Simulation summary

Ge4SSe3 (P21/m) | GW (G0W0 from r2SCAN) | calculated minimum direct energy gap: 1.452 eV